| Compound | System | Theory | Remark | Log10 of the uptake rate on Mo(110) over that on HfO2 (250 °C) | Log10 of the uptake rate on Mo(110) over that on HfO2 (400 °C) |
|---|---|---|---|---|---|
| bare Mo(110) versus amorphous HfO2 with 6.7 OH per nm² | initial uptake of MoO2Br2 with no inhibitor, precursor at 10 Pa | transition-state theory on rev-vdW-DF2//r2SCAN+rVV10 (no better than guessing on published processes) | this method missed its lab check on sticking probabilities; first steps on ideal surfaces, not a film's selectivity; one patch of a glass that a learned potential made; this approach missed its lab check on selectivity; uptake on Mo(110) may be too high | 0.0 | 0.4 |